Relaxed structures from a DFT study of these cases:
- bis(ethylcyclopentadienyl)ruthenium adsorbed on a full inhibitor layer of butanethiol (bound by BuSH → C4H9S* + ½ H2; 5.0 per nm²) on Mo(110), with half a layer of O in threefold hollows (2×1)
- the reaction Ru(EtCp)2 → C14H17Ru* + H* (by C-H scission, on the surface's metal atoms; Ru(EtCp)2 = bis(ethylcyclopentadienyl)ruthenium) at a full inhibitor layer of butanethiol (bound by BuSH → C4H9S* + ½ H2; 5.0 per nm²) on Mo(110), with half a layer of O in threefold hollows (2×1)
- the reaction [C4H9S]* + Ru(EtCp)2 → EtCp* + [C4H9S]Ru(EtCp) (Ru(EtCp)2 = bis(ethylcyclopentadienyl)ruthenium) at a full inhibitor layer of butanethiol (bound by BuSH → C4H9S* + ½ H2; 5.0 per nm²) on Mo(110), with half a layer of O in threefold hollows (2×1)
- bis(ethylcyclopentadienyl)ruthenium adsorbed on a full inhibitor layer of butanethiol (bound by BuSH → C4H9S* + ½ H2; 5.0 per nm²), less one molecule per cell, on Mo(110), with half a layer of O in threefold hollows (2×1)
- the reaction Ru(EtCp)2 → C14H17Ru* + H* (by C-H scission, on the surface's metal atoms; Ru(EtCp)2 = bis(ethylcyclopentadienyl)ruthenium) at a full inhibitor layer of butanethiol (bound by BuSH → C4H9S* + ½ H2; 5.0 per nm²), less one molecule per cell, on Mo(110), with half a layer of O in threefold hollows (2×1)
- the reaction [C4H9S]* + Ru(EtCp)2 → EtCp* + [C4H9S]Ru(EtCp) (Ru(EtCp)2 = bis(ethylcyclopentadienyl)ruthenium) at a full inhibitor layer of butanethiol (bound by BuSH → C4H9S* + ½ H2; 5.0 per nm²), less one molecule per cell, on Mo(110), with half a layer of O in threefold hollows (2×1)

They can include metastable forms and reference structures, such as a clean host or a free molecule. Learned potentials proposed many of the starting structures, and made any amorphous part.

A slab (C46H90Mo104O13RuS8), relaxed in r2SCAN+rVV10 with the first 52 atoms held:
262
Lattice="13.7045 0 0 -5.4097 13.2607 0 0 0 32.5" pbc="T T F"
Mo 2.164 0.51 6
Mo 9.016 0.51 6
Mo -0.361 1.53 6
Mo 6.492 1.53 6
Mo 3.967 2.55 6
Mo 10.819 2.55 6
Mo 1.443 3.57 6
Mo 8.295 3.57 6
Mo -1.082 4.59 6
Mo 5.77 4.59 6
Mo 3.246 5.61 6
Mo 10.098 5.61 6
Mo 0.721 6.63 6
Mo 7.573 6.63 6
Mo -1.803 7.65 6
Mo 5.049 7.65 6
Mo 2.525 8.671 6
Mo 9.377 8.671 6
Mo 0 9.691 6
Mo 6.852 9.691 6
Mo -2.525 10.711 6
Mo 4.328 10.711 6
Mo 1.803 11.731 6
Mo 8.655 11.731 6
Mo -0.721 12.751 6
Mo 6.131 12.751 6
Mo 0 0 8.223
Mo 6.852 0 8.223
Mo 4.328 1.02 8.223
Mo 11.18 1.02 8.223
Mo 1.803 2.04 8.223
Mo 8.655 2.04 8.223
Mo -0.721 3.06 8.223
Mo 6.131 3.06 8.223
Mo 3.606 4.08 8.223
Mo 10.459 4.08 8.223
Mo 1.082 5.1 8.223
Mo 7.934 5.1 8.223
Mo -1.443 6.12 8.223
Mo 5.41 6.12 8.223
Mo 2.885 7.14 8.223
Mo 9.737 7.14 8.223
Mo 0.361 8.161 8.223
Mo 7.213 8.161 8.223
Mo -2.164 9.181 8.223
Mo 4.688 9.181 8.223
Mo 2.164 10.201 8.223
Mo 9.016 10.201 8.223
Mo -0.361 11.221 8.223
Mo 6.492 11.221 8.223
Mo -2.885 12.241 8.223
Mo 3.967 12.241 8.223
Mo 2.196 0.508 10.419
Mo -0.351 1.529 10.414
Mo 1.463 3.552 10.442
Mo 8.323 3.563 10.415
Mo 5.769 4.59 10.4
Mo 3.265 5.614 10.424
Mo 0.727 6.624 10.429
Mo 5.077 7.646 10.42
Mo 9.394 8.677 10.448
Mo 6.87 9.686 10.431
Mo -2.523 10.72 10.449
Mo 4.346 10.702 10.409
Mo 8.681 11.727 10.43
Mo 9.017 0.503 10.471
Mo 6.515 1.541 10.478
Mo 3.983 2.553 10.454
Mo 10.818 2.556 10.462
Mo -1.065 4.588 10.485
Mo 10.143 5.625 10.487
Mo 7.579 6.616 10.454
Mo -1.805 7.639 10.458
Mo 2.553 8.673 10.473
Mo 0.01 9.697 10.486
Mo 1.806 11.747 10.463
Mo -0.691 12.759 10.478
Mo 6.16 12.753 10.481
Mo 1.795 2.062 12.603
Mo 6.256 3.074 12.6
Mo 7.888 5.121 12.606
Mo 9.789 7.127 12.639
Mo 2.9 7.183 12.63
Mo 0.386 8.221 12.616
Mo 6.503 11.255 12.631
Mo 3.972 12.281 12.617
Mo 0.159 0.032 12.655
Mo 11.308 1.059 12.674
Mo 8.722 2.067 12.724
Mo -0.73 3.128 12.682
Mo 3.697 4.08 12.653
Mo 1.253 5.147 12.682
Mo 5.377 6.11 12.687
Mo 7.273 8.17 12.708
Mo -2.166 9.18 12.729
Mo 4.855 9.213 12.67
Mo 2.352 10.186 12.697
Mo 8.971 10.18 12.735
Mo -0.258 11.211 12.656
Mo -2.847 12.242 12.682
Mo 4.32 1.011 12.77
Mo 10.408 4.069 12.762
Mo -1.239 6.169 12.855
Mo 1.375 13.195 13.024
H 1.329 11.459 13.682
O 8.58 0.386 13.832
O 3.307 2.461 13.827
O 0.953 3.458 13.781
O 9.404 5.531 13.822
O 7.001 6.5 13.814
O 4.493 7.553 13.828
O 1.929 8.524 13.817
O -0.513 9.636 13.827
O -3.121 10.619 13.848
O 8.072 11.668 13.834
O 5.565 12.636 13.764
O 5.968 1.613 13.876
O -1.663 4.459 13.876
S -2.422 7.522 14.442
S 12.892 1.314 14.529
S 5.069 4.563 14.579
S 3.923 10.384 14.633
S 8.389 8.85 14.743
S -1.725 12.884 14.686
S 9.746 2.815 14.813
S 0.489 6.2 14.773
H 2.014 1.227 15.357
H 8.195 4.578 15.413
C 1.179 12.804 15.378
H 5.803 0.275 15.534
H 6.724 10.452 15.498
H 3.462 8.234 15.591
H 0.764 11.818 15.596
C 2.468 0.36 15.84
H 3.439 5.809 15.828
H 11.162 0.302 15.884
C 8.52 3.66 15.902
H 0.454 4.058 15.872
H 3.107 4.058 15.881
H -1.122 4.824 15.929
H 6.325 8.766 15.906
C 7.123 9.513 15.89
H 7.659 2.992 15.996
C 3.884 4.822 15.979
C 3.546 9.231 16.017
H -3.717 12.864 15.997
C 12.177 0.635 16.099
H 8.222 0.787 16.116
C -0.056 5.003 16.073
C -2.708 7.505 16.248
H 1.438 9.584 16.239
H 7.388 13.028 16.341
H 9.944 7.248 16.362
H -2.975 9.625 16.371
H 3.071 12.339 16.361
C 2.303 13.114 16.364
H -2.088 6.697 16.641
H -1.325 9.108 16.632
H 4.452 9.279 16.627
H 11.658 2.588 16.742
H 4.029 1.372 16.93
H 7.729 6.293 16.88
C -2.368 8.854 16.856
C 2.342 9.581 16.859
C 3.144 0.76 17.139
C 12.229 1.744 17.134
H 10.055 4.558 17.11
H -0.446 2.09 17.242
H 5.498 5.418 17.246
H 8.495 10.485 17.225
C 9.16 3.94 17.255
C 4.653 4.722 17.284
C 7.742 9.688 17.263
H 2.457 10.57 17.308
H 5.081 3.715 17.372
H 1.936 2.488 17.514
C 0.256 5.552 17.453
H 2.1 7.557 17.488
H 8.273 8.772 17.533
H 1.338 5.643 17.577
H -0.146 6.567 17.556
C 7.054 0.008 17.716
H 9.505 2.995 17.688
H -1.907 13.131 17.664
C 8.008 6.117 17.924
H 0.46 11.388 17.93
H 1.214 0.978 18.022
C 2.157 1.531 18.005
C 2.218 8.535 17.962
H 8.935 6.66 18.119
H 6.207 10.938 18.083
H 7.233 4.129 18.202
C 8.201 4.637 18.225
H 10.709 0.822 18.348
H 7.645 2.067 18.336
H 5.933 9.226 18.33
C 6.711 9.999 18.338
C 0.715 12.361 18.32
H -1.378 4.53 18.417
H 3.382 6.03 18.422
H 0.115 8.777 18.377
C -2.612 8.856 18.364
C 7.042 1.193 18.519
C 11.669 1.33 18.495
H 0.147 3.677 18.504
C 3.809 5.027 18.516
H 3.163 8.491 18.519
H -3.103 10.959 18.526
H 2.965 4.333 18.563
C -0.301 4.673 18.57
H 7.233 6.56 18.555
H 10.075 8.512 18.569
H 7.556 12.858 18.731
H -1.944 8.132 18.846
H -1.402 10.6 18.807
C 1.064 8.789 18.916
C -2.417 10.236 18.976
H 11.443 2.238 19.067
H 8.58 4.523 19.246
H 5.022 12.054 19.242
C 12.625 0.462 19.305
C 2.627 1.765 19.431
H 3.606 2.246 19.448
H 1.161 9.766 19.395
C 0.13 12.98 19.466
H -0.195 1.034 19.594
C 6.112 1.023 19.592
H 1.014 8.026 19.696
C 7.331 10.077 19.727
C 4.621 4.943 19.802
H 5.407 5.702 19.818
H 8.142 10.808 19.756
Ru 2.255 12.8 19.808
H 5.106 3.969 19.896
H 2.72 0.819 19.97
H 1.93 2.401 19.985
C -0.045 5.252 19.955
H 7.753 9.109 20.01
H 3.368 10.084 20.028
C 4.309 12.114 20.046
H 1.025 5.404 20.122
H -0.539 6.22 20.074
H -2.597 10.225 20.053
H -0.62 12.547 20.111
H 12.165 0.085 20.218
H 5.887 1.744 20.364
H 6.596 10.361 20.482
C 3.427 11.072 20.46
H -0.415 4.589 20.739
H 3.994 5.093 20.683
H 10.004 0.933 20.839
C 4.083 13.244 20.892
C 2.641 11.548 21.558
H 1.127 10.063 21.707
C 3.06 12.892 21.823
C 1.663 10.755 22.362
H 8.069 0.268 22.598
H 0.914 11.429 22.787
H 3.09 9.28 23.073
C 2.352 9.972 23.483
H 1.63 9.395 24.063
H 2.874 10.647 24.163

A slab (C46H90Mo104O13RuS8), relaxed in r2SCAN+rVV10 with the first 52 atoms held:
262
Lattice="13.7045 0 0 -5.4097 13.2607 0 0 0 32.5" pbc="T T F"
Mo 2.164 0.51 6
Mo 9.016 0.51 6
Mo -0.361 1.53 6
Mo 6.492 1.53 6
Mo 3.967 2.55 6
Mo 10.819 2.55 6
Mo 1.443 3.57 6
Mo 8.295 3.57 6
Mo -1.082 4.59 6
Mo 5.77 4.59 6
Mo 3.246 5.61 6
Mo 10.098 5.61 6
Mo 0.721 6.63 6
Mo 7.573 6.63 6
Mo -1.803 7.65 6
Mo 5.049 7.65 6
Mo 2.525 8.671 6
Mo 9.377 8.671 6
Mo 0 9.691 6
Mo 6.852 9.691 6
Mo -2.525 10.711 6
Mo 4.328 10.711 6
Mo 1.803 11.731 6
Mo 8.655 11.731 6
Mo -0.721 12.751 6
Mo 6.131 12.751 6
Mo 0 0 8.223
Mo 6.852 0 8.223
Mo 4.328 1.02 8.223
Mo 11.18 1.02 8.223
Mo 1.803 2.04 8.223
Mo 8.655 2.04 8.223
Mo -0.721 3.06 8.223
Mo 6.131 3.06 8.223
Mo 3.606 4.08 8.223
Mo 10.459 4.08 8.223
Mo 1.082 5.1 8.223
Mo 7.934 5.1 8.223
Mo -1.443 6.12 8.223
Mo 5.41 6.12 8.223
Mo 2.885 7.14 8.223
Mo 9.737 7.14 8.223
Mo 0.361 8.161 8.223
Mo 7.213 8.161 8.223
Mo -2.164 9.181 8.223
Mo 4.688 9.181 8.223
Mo 2.164 10.201 8.223
Mo 9.016 10.201 8.223
Mo -0.361 11.221 8.223
Mo 6.492 11.221 8.223
Mo -2.885 12.241 8.223
Mo 3.967 12.241 8.223
Mo 2.196 0.506 10.422
Mo -0.349 1.531 10.411
Mo 1.465 3.552 10.44
Mo 8.321 3.562 10.416
Mo 5.77 4.588 10.401
Mo 3.266 5.613 10.422
Mo 0.728 6.626 10.426
Mo 5.078 7.644 10.419
Mo 9.392 8.677 10.449
Mo 6.873 9.686 10.431
Mo 4.346 10.703 10.409
Mo 8.683 11.727 10.431
Mo 9.014 0.504 10.47
Mo 6.513 1.539 10.482
Mo 3.983 2.551 10.458
Mo 10.816 2.557 10.458
Mo -1.065 4.589 10.482
Mo 10.141 5.625 10.486
Mo 7.578 6.614 10.455
Mo -1.805 7.64 10.456
Mo 2.553 8.673 10.474
Mo 0.01 9.696 10.488
Mo -2.524 10.719 10.458
Mo 1.803 11.747 10.467
Mo -0.691 12.759 10.483
Mo 6.161 12.753 10.478
Mo 1.792 2.061 12.61
Mo 6.258 3.068 12.605
Mo 3.701 4.078 12.647
Mo 7.886 5.12 12.607
Mo 9.789 7.122 12.635
Mo 2.898 7.183 12.629
Mo 0.386 8.222 12.618
Mo 6.508 11.256 12.627
Mo 3.971 12.283 12.615
Mo 0.16 0.035 12.65
Mo 11.31 1.063 12.661
Mo 8.723 2.061 12.728
Mo -0.729 3.137 12.669
Mo 1.255 5.146 12.674
Mo 5.377 6.112 12.683
Mo 7.275 8.173 12.718
Mo -2.168 9.181 12.729
Mo 4.86 9.212 12.662
Mo 2.351 10.184 12.7
Mo 8.971 10.179 12.742
Mo -0.26 11.212 12.666
Mo -2.839 12.242 12.694
Mo 4.313 1.011 12.782
Mo 10.403 4.067 12.762
Mo -1.243 6.169 12.841
Mo 1.369 13.189 13.046
H 1.326 11.452 13.699
O 5.568 12.643 13.749
O 8.581 0.382 13.839
O 3.302 2.464 13.833
O 0.948 3.463 13.779
O 9.399 5.528 13.826
O 6.998 6.499 13.815
O 4.493 7.554 13.82
O 1.935 8.524 13.819
O -0.515 9.631 13.831
O 8.076 11.676 13.836
O 5.965 1.61 13.886
O -1.667 4.461 13.865
O -3.119 10.62 13.854
S -2.43 7.504 14.439
S 12.889 1.325 14.525
S 5.069 4.56 14.581
S 3.938 10.387 14.617
S -1.715 12.874 14.712
S 9.76 2.807 14.819
S 0.489 6.204 14.755
S 8.385 8.863 14.758
H 8.044 4.44 15.308
C 1.192 12.797 15.414
H 6.646 10.415 15.463
H 5.863 0.314 15.588
H 2.142 1.226 15.611
H 2.896 4.212 15.586
H 3.607 8.237 15.606
H 0.721 11.834 15.616
H -3.902 12.826 15.697
H 11.105 0.317 15.807
C 2.386 0.193 15.875
C 8.47 3.605 15.862
H 0.529 4.091 15.907
C 3.799 4.726 15.921
H -1.091 4.753 15.867
C 7.15 9.561 15.919
C 12.14 0.57 16.032
H 7.682 2.862 16.022
H 3.594 5.797 16.009
C 3.602 9.244 16.02
C -0.047 5.008 16.056
H 6.42 8.76 16.066
H 8.311 0.666 16.171
C -2.792 7.329 16.22
H 1.47 9.482 16.172
H 7.291 12.905 16.194
H 9.85 7.095 16.277
H 3.071 12.2 16.352
C 2.345 13.014 16.395
H 7.084 5.977 16.57
H -2.208 6.471 16.557
H -3.04 9.426 16.561
H -1.39 8.875 16.74
H 4.484 9.37 16.652
C 2.352 9.511 16.822
H 11.715 2.456 16.947
H 4.553 3.063 17.049
H 9.887 4.78 16.962
C -2.431 8.606 16.955
H 8.462 10.817 17.066
C 12.269 1.542 17.184
C 4.347 4.13 17.203
C 9.076 4.075 17.176
C 7.821 9.94 17.226
C 2.865 0.069 17.313
H -0.39 1.831 17.307
H 2.399 10.491 17.3
H 5.304 4.601 17.439
C 0.166 5.604 17.434
H 2.153 7.466 17.401
H 3.766 0.674 17.467
H -0.288 6.598 17.495
H 8.484 9.129 17.544
H -2.25 12.293 17.511
H 1.232 5.749 17.612
C 7.488 6.055 17.583
H 8.269 6.818 17.561
H 9.536 3.222 17.689
C 1.719 13.156 17.765
C 2.24 8.436 17.897
H 0.385 11.369 17.927
H 6.145 11.026 18.034
H -4.56 13.203 18.04
H 1.537 1.552 18.114
H 2.432 3.842 18.145
C 8.041 4.728 18.098
H 6.692 6.427 18.235
C 1.767 0.493 18.285
H 10.672 0.704 18.347
H 7.217 4.023 18.254
H 0.131 8.694 18.26
C 6.816 10.214 18.339
C 0.72 12.307 18.342
H 7.881 1.882 18.445
H 0.028 3.704 18.409
C 3.394 4.313 18.379
H -1.483 4.577 18.359
C 11.742 0.914 18.466
C -0.405 4.703 18.52
H 3.192 5.382 18.515
H 3.173 8.4 18.474
C -2.644 8.453 18.459
H 6.182 9.329 18.469
C 7.21 1.051 18.605
H 10.063 8.036 18.647
H 6.824 13.204 18.602
C 1.063 8.669 18.827
H -3.251 10.488 18.837
H -1.934 7.718 18.856
H -1.517 10.221 19.013
H 8.497 4.884 19.082
C -2.5 9.778 19.191
H 1.166 9.628 19.338
H 4.172 2.665 19.534
C 0.172 12.945 19.495
H 0.974 7.882 19.579
H 8.121 11.444 19.567
H 5.166 12.243 19.598
C 6.258 0.932 19.664
C 11.973 1.762 19.709
H 11.404 2.695 19.667
C 3.956 3.726 19.664
C 7.502 10.546 19.658
C 2.104 0.282 19.754
H -0.676 2.023 19.812
H 4.892 4.219 19.941
C -0.143 5.213 19.929
H 3.713 9.996 19.85
Ru 2.272 12.593 19.878
H 2.978 0.866 20.046
H 8.16 9.728 19.963
H -3.088 12.493 19.963
H 0.93 5.336 20.105
H -0.616 6.184 20.095
H -0.617 12.56 20.12
H -2.626 9.664 20.27
C 4.36 12.09 20.292
H 1.272 0.583 20.395
C 3.586 10.902 20.424
H 6.088 1.65 20.452
H 3.259 3.833 20.498
H 6.782 10.715 20.46
H 11.677 1.225 20.611
H -0.529 4.522 20.681
H -0.161 10.531 21.154
C 3.884 13.033 21.253
H 9.668 0.771 21.412
H 1.845 9.12 21.479
C 2.629 11.09 21.469
C 2.813 12.418 21.97
C 1.738 10.039 22.058
C 0.264 10.417 22.152
H -0.302 9.649 22.683
H 0.129 11.363 22.679
H 2.25 12.87 22.773
H 2.115 9.81 23.062

A slab (C32H72Mo104O13S8), relaxed in r2SCAN+rVV10 with the first 52 atoms held:
229
Lattice="13.7045 0 0 -5.4097 13.2607 0 0 0 27.5" pbc="T T F"
Mo 2.164 0.51 6
Mo 9.016 0.51 6
Mo -0.361 1.53 6
Mo 6.492 1.53 6
Mo 3.967 2.55 6
Mo 10.819 2.55 6
Mo 1.443 3.57 6
Mo 8.295 3.57 6
Mo -1.082 4.59 6
Mo 5.77 4.59 6
Mo 3.246 5.61 6
Mo 10.098 5.61 6
Mo 0.721 6.63 6
Mo 7.573 6.63 6
Mo -1.803 7.65 6
Mo 5.049 7.65 6
Mo 2.525 8.671 6
Mo 9.377 8.671 6
Mo 0 9.691 6
Mo 6.852 9.691 6
Mo -2.525 10.711 6
Mo 4.328 10.711 6
Mo 1.803 11.731 6
Mo 8.655 11.731 6
Mo -0.721 12.751 6
Mo 6.131 12.751 6
Mo 0 0 8.223
Mo 6.852 0 8.223
Mo 4.328 1.02 8.223
Mo 11.18 1.02 8.223
Mo 1.803 2.04 8.223
Mo 8.655 2.04 8.223
Mo -0.721 3.06 8.223
Mo 6.131 3.06 8.223
Mo 3.606 4.08 8.223
Mo 10.459 4.08 8.223
Mo 1.082 5.1 8.223
Mo 7.934 5.1 8.223
Mo -1.443 6.12 8.223
Mo 5.41 6.12 8.223
Mo 2.885 7.14 8.223
Mo 9.737 7.14 8.223
Mo 0.361 8.161 8.223
Mo 7.213 8.161 8.223
Mo -2.164 9.181 8.223
Mo 4.688 9.181 8.223
Mo 2.164 10.201 8.223
Mo 9.016 10.201 8.223
Mo -0.361 11.221 8.223
Mo 6.492 11.221 8.223
Mo -2.885 12.241 8.223
Mo 3.967 12.241 8.223
Mo 2.192 0.501 10.415
Mo -0.35 1.532 10.419
Mo 1.468 3.546 10.435
Mo 8.329 3.568 10.429
Mo 5.78 4.582 10.414
Mo 3.272 5.616 10.426
Mo 0.728 6.622 10.422
Mo 5.075 7.649 10.434
Mo 6.871 9.691 10.437
Mo 4.346 10.707 10.431
Mo 1.815 11.727 10.414
Mo 8.678 11.725 10.43
Mo -0.709 12.743 10.434
Mo 9.036 0.511 10.474
Mo 6.513 1.526 10.473
Mo 3.982 2.558 10.454
Mo 10.826 2.555 10.465
Mo -1.062 4.591 10.492
Mo 10.144 5.629 10.491
Mo 7.58 6.619 10.468
Mo -1.806 7.643 10.46
Mo 2.561 8.674 10.48
Mo 9.387 8.673 10.46
Mo 0.01 9.689 10.478
Mo -2.525 10.711 10.483
Mo 6.16 12.757 10.496
Mo 0.183 0.024 12.65
Mo 6.846 0.016 12.644
Mo 1.799 2.053 12.617
Mo 3.711 4.069 12.635
Mo 7.903 5.122 12.624
Mo 2.888 7.176 12.648
Mo 0.372 8.24 12.604
Mo 6.495 11.272 12.648
Mo 4.331 1.033 12.713
Mo 11.321 1.061 12.707
Mo 8.745 2.062 12.721
Mo 6.269 3.096 12.656
Mo -0.71 3.151 12.674
Mo 1.266 5.153 12.655
Mo 5.38 6.131 12.699
Mo 9.83 7.125 12.664
Mo 7.266 8.186 12.729
Mo -2.162 9.197 12.722
Mo 4.868 9.222 12.68
Mo 2.263 10.257 12.692
Mo -0.19 11.268 12.669
Mo -2.801 12.24 12.663
Mo 3.949 12.292 12.659
Mo 10.431 4.076 12.769
Mo 8.961 10.195 12.755
Mo -1.246 6.177 12.858
O 8.398 0.376 13.844
O 6.017 1.463 13.806
O 3.324 2.433 13.83
O 0.972 3.479 13.774
O 9.413 5.511 13.848
O 7.009 6.511 13.824
O 4.468 7.567 13.848
O 1.943 8.577 13.778
O -0.489 9.632 13.814
O -3.109 10.649 13.838
O 5.557 12.66 13.798
O -1.64 4.469 13.892
O 8.073 11.681 13.851
S 12.974 1.299 14.548
S 5.147 4.499 14.543
S -2.42 7.492 14.532
S 3.853 10.471 14.566
S -1.347 12.726 14.584
S 0.548 6.234 14.727
S 9.885 2.695 14.774
S 8.376 8.872 14.782
H 8.109 4.191 15.371
H 2.933 4.286 15.498
H 6.701 10.47 15.516
H -3.528 12.332 15.557
H 3.206 8.502 15.766
H 11.31 0.249 15.943
H 2.49 0.72 15.867
H 7.764 2.527 15.883
C 8.528 3.31 15.857
H 0.762 4.159 15.929
C 3.921 4.441 15.932
H -0.898 4.708 15.917
H 6.241 8.788 15.859
C 7.061 9.512 15.898
H 1.161 9.871 15.938
C -2.663 12.916 15.88
H 9.625 6.642 16.016
C 12.376 0.439 16.067
C 0.13 5.038 16.068
C 3.281 9.551 16.054
H 7.496 12.742 16.08
C 10.683 6.865 16.153
H 11.226 5.93 16.306
H 4.318 2.385 16.387
H 3.965 5.435 16.388
C 1.985 10.094 16.624
H 6.689 5.207 16.724
H 2.045 11.184 16.715
H 4.103 9.679 16.762
C 4.283 3.345 16.913
H -3.327 8.783 17.057
H 12.156 2.255 17.185
C 9.051 3.644 17.245
H 9.837 4.401 17.159
H -1.904 11.389 17.173
C -2.162 12.451 17.232
C 12.685 1.299 17.277
H 0.051 1.536 17.299
H 5.286 3.527 17.306
C -2.767 7.865 17.263
H -1.708 8.144 17.279
C 7.617 9.647 17.305
H 8.427 10.387 17.301
C 0.347 5.7 17.416
H 1.41 5.936 17.548
H 7.923 6.209 17.452
H -0.18 6.661 17.451
H -1.239 12.981 17.494
H 8.071 8.698 17.613
H 9.516 2.755 17.686
H 2.338 2.872 17.701
C 7.221 5.397 17.657
H 1.646 8.391 17.896
C 1.717 9.479 17.996
H -0.42 9.812 18.011
H 6.086 10.986 18.012
H -4.132 12.14 18.031
C 3.285 3.284 18.068
C 7.945 4.156 18.173
H 7.221 3.35 18.341
H 5.764 9.291 18.334
C 6.557 10.047 18.325
C -3.216 12.671 18.315
H 1.928 0.473 18.351
H 3.06 4.3 18.414
H -1.198 4.603 18.425
H 6.495 5.76 18.389
H 0.38 3.861 18.539
H 11.212 0.395 18.558
C 12.288 0.603 18.575
C -0.134 4.827 18.569
H 9.487 6.973 18.585
C 10.535 7.289 18.619
C 0.449 10.023 18.636
H 7.377 12.89 18.624
H 2.573 9.675 18.653
H -2.587 6.38 18.809
H 0.506 11.108 18.756
H 4.111 1.465 18.904
C 3.81 2.46 19.235
H 8.388 4.371 19.152
H -3.604 9.162 19.609
H 0.272 9.584 19.621
H 4.687 2.938 19.679
C 7.139 10.191 19.726
H 7.96 10.913 19.739
H -2.51 11.144 19.679
C -2.756 12.207 19.689
C 12.642 1.417 19.811
H 12.134 2.385 19.803
C -2.976 8.28 19.756
H -1.939 8.62 19.81
H 0.013 1.611 19.855
C 0.084 5.491 19.922
H 3.06 2.338 20.02
H -0.398 6.472 19.957
H -1.862 12.748 20.008
H 1.15 5.643 20.111
H 7.539 9.237 20.079
H 6.388 10.526 20.444
H -3.528 12.367 20.445
H 12.359 0.896 20.728
H -0.321 4.891 20.74
H 10.469 7.843 20.722
